First-principles data

With DFT-PBEsol, we obtain for CsRbK2I4 [P2/m, no. 10] (at 1 GPa) a V/N of 44.1 Å3/atom.
With SOGGA11, we obtain for CaSnTe2 [P4/mmm, no. 123] (-3% biaxial strain in the (001) plane) a V/N of 29.9 Å3/atom.
Calculations on Cd5SnS4Se2 [P-3m1, no. 164] with DFT-PBEsol yield a V/N of 21.1 Å3/atom.
Calculations on InGa3AsSb3 [P3m1, no. 156] with DFT (LDA) yield a V/N of 27.8 Å3/atom.
With r2SCAN+SOC, we obtain for Rh2PdAuNi4Ge4 [I4mm] (-0.8% biaxial strain in the (001) plane) a V/N of 13.3 Å3/atom.
Calculations on LaNi3Cu2 [P6/mmm, no. 191] with DFT-PBEsol yield a V/N of 14.2 Å3/atom.
Calculations on Ba2CaS3 [P-3m1] with DFT-PBEsol yield a V/N of 28.4 Å3/atom.
Calculations on Sc3CoIn2 [P4/mmm, no. 123] with PET-OMat-S (machine-learned potential) yield a V/N of 20.1 Å3/atom.
Calculations on Cd4Se3Te [Pm] with DFT (LDA) yield a V/N of 28.4 Å3/atom.
With DFT-HSE06, we obtain for Pd3PtSi8 [Pm-3m] a V/N of 15.9 Å3/atom.
With rVV10, we obtain for N2Se3O2 [C2/c, no. 15] (remark: doubtful) a V/N of 18.0 Å3/atom.
Calculations on SnGeSi [C2/m, no. 12] with r2SCAN+rVV10 yield a V/N of 25.2 Å3/atom.